Compound	Symmetry	System	Functional	Remark	E_surf [J/m^2]
tetragonal Ir8Ti	I4/mmm, #139	(110)-oriented surface, 17.2 Å film	PET-OMat-S (machine-learned potential)	-	2.59
SrPbSe2	P4/mmm	(110) surface, 15.4 Å film	BLYP	doubtful: it includes the strain energy of another functional's geometry	0.11
AuAg4Zn4	I4/mmm	(110) surface, 18.6 Å film	r2SCAN	doubtful: it includes the strain energy of another functional's geometry	1.00
tetragonal InCd2NaS4	I-42m, #121	(100)-oriented surface, 9.0 Å film	LDA	doubtful: it includes the strain energy of another functional's geometry	0.68
rhombohedral NiPtFe2	R-3m, #166	(11-20)-oriented surface, 5.2 Å film	HSE12s	doubtful: it includes the strain energy of another functional's geometry	1.48
tetragonal W2VGeSi5	I4mm, #107	(110)-oriented surface, 9.0 Å film	r²SCAN+SOC	doubtful: it includes the strain energy of another functional's geometry	2.23
tetragonal Y2Mg3	P4/mmm, #123	(110)-oriented surface, 10.5 Å film	r²SCAN+D3(BJ)-ATM	doubtful: it includes the strain energy of another functional's geometry	1.06
Zr5C4N	Immm	(001) surface, 16.4 Å film	BEEF-vdW	doubtful: it includes the strain energy of another functional's geometry	3.34
rhombohedral HfMnF6	R-3, #148	(10-10)-oriented surface, 8.3 Å film	PBEsol+U	doubtful: it includes the strain energy of another functional's geometry	0.74
Nb2W3Mo4	P-3m1	(0001) surface, 16.6 Å film	PET-MAD-S 1.6 (machine-learned potential)	-	3.41
orthorhombic NiVSi	Pnma, #62	(100)-oriented surface, 5.9 Å film	PBEsol	-	3.04
trigonal VNb3N4	P3m1, #156	(11-20)-oriented surface, 4.7 Å film	PET-OMAD-S (machine-learned potential)	-	1.33
orthorhombic Li2RbF3	Immm, #71	(100)-oriented surface, 3.8 Å film	mBEEF	doubtful: it includes the strain energy of another functional's geometry	0.43
tetragonal SnPt8	I4/mmm, #139	(001)-oriented surface, 4.0 Å film	PET-MAD-S 1.6 (machine-learned potential)	-	1.85
orthorhombic AgYSe2	P212121, #19	(001)-oriented surface, 20.4 Å film	r2SCAN	-	0.53
monoclinic RuTiZr2N4	P21/m, #11	(010)-oriented surface, 8.0 Å film	PBEsol	-	2.56